Q: What does DFT-HSE06 give for the Au_Si-C_i associate in Si (silicon) (charge 0, spin 3/2, about Cs symmetry, nucleus: Si with 4 Si at 2.32 to 2.36 Å, 3.31 Å from the atom with the most spin, mean of 2 alike) (remark: a state with opposed spins is lower; the ground state is unsure; the isotropic part lacks core polarization)?
A: The isotropic ²⁹Si hyperfine coupling a is -21.0 MHz and the axial ²⁹Si hyperfine coupling b (A∥ = a + 2b) is -2.09 MHz.